First-principles data

Q: What does HSE06 on r²SCAN+rVV10 geometries give for wurtzite-structure GaN with 12.5% of its cation sites occupied by B (zero stress, one Ga₄₂B₆N₄₈ SQS supercell, coherent switching path through the planar layered-hexagonal structure) (remark: not checked against measurements)?
A: The transition-state energy for polarization switching, relative to the initial polar state is 406.0 meV per formula unit.

Task: estimate the HSE06 on r²SCAN+rVV10 geometries result for Pca2₁ Hf₀.₅Zr₀.₅O₂ with 3.12% Zn on cation sites, compensated by vacancies on 1.56% of O sites (cell relaxed to zero stress, single Zr₁₆Hf₁₅ZnO₆₃ SQS, all units switched together through Pbcm, oxygen penetrating the cation planes) (remark: not checked against measurements).
Answer: transition-state energy for polarization switching, relative to the initial polar state 170.3 meV per formula unit

Task: estimate the HSE06 on r²SCAN+rVV10 geometries result for polar orthorhombic (Pca21) HfO₂ with Al on 3.12% of the cation sites and F on 1.56% of the anion sites (stress-free, single Hf₃₁AlO₆₃F special quasirandom structure, collective polarization reversal through the nonpolar tetragonal intermediate) (remark: not checked against measurements; the tetragonal structure is distorted).
Answer: transition-state energy for polarization switching, relative to the initial polar state 68.3 meV per formula unit

Task: estimate the DFT (LDA) result for Pca2₁ Hf₀.₅Zr₀.₅O₂ with 3.12% Ca on cation sites, compensated by vacancies on 1.56% of O sites (film orientation (001), biaxial strain 0%, one Zr₁₆Hf₁₅CaO₆₃ SQS, switching path: uniform, via tetragonal) (remark: not checked against measurements).
Answer: transition-state energy for polarization switching, relative to the initial polar state 45.3 meV per formula unit, energy of the switched state relative to the initial state, with the dopant sites unchanged 16.2 meV per formula unit and Ps = ΔP/2 along the c axis 51.3 μC/cm²

Q: What does DFT (LDA) give for Hf₀.₅Zr₀.₅O₂ (Pca2₁) doped with Ce at 6.25% of the cation sublattice (film orientation (111), biaxial strain +1%, one Hf₁₅Zr₁₅Ce₂O₆₄ SQS, switching path: uniform, via tetragonal) (remark: not checked against measurements)?
A: The transition-state energy for polarization switching, relative to the initial polar state is 39.6 meV per formula unit, the energy of the switched state relative to the initial state, with the dopant sites unchanged is -0.7 meV per formula unit and the Ps = ΔP/2 along the c axis is 51.5 μC/cm².

Task: estimate the DFT (PBEsol) result for polar orthorhombic (Pca21) Hf0.5Zr0.5O2 with Y on 6.25% of the cation sites and compensating vacancies on 1.56% of the O sites ((001) film at -2% biaxial strain, one quasi-random Hf15Zr15Y2O63 cell, lowest unconstrained path found for polarization reversal in 32 formula units) (remark: not checked against measurements; the path passes a structure below both polar states).
Answer: transition-state energy for polarization switching, relative to the initial polar state 27.6 meV per formula unit

Q: What does DFT (LDA) give for Pca2₁ Hf₀.₅Zr₀.₅O₂ with 6.25% Al on cation sites, compensated by vacancies on 1.56% of O sites (ε = 0% (biaxial), (111) film, Hf₁₅Zr₁₅Al₂O₆₃ SQS supercell, uniform P reversal, oxygen moving across the cation planes via a Pbcm structure) (remark: not checked against measurements)?
A: The transition-state energy for polarization switching, relative to the initial polar state is 139.6 meV per formula unit, the energy of the switched state relative to the initial state, with the dopant sites unchanged is 11.6 meV per formula unit and the Ps = ΔP/2 along the c axis is 71.1 μC/cm².

Task: estimate the HSE06 on r²SCAN+rVV10 geometries result for polar orthorhombic (Pca21) ZrO₂ with In on 12.5% of the cation sites and Nb on 12.5% of the cation sites (stress-free, single Zr₂₄In₄Nb₄O₆₄ special quasirandom structure, collective polarization reversal through the nonpolar tetragonal intermediate) (remark: not checked against measurements).
Answer: transition-state energy for polarization switching, relative to the initial polar state 31.7 meV per formula unit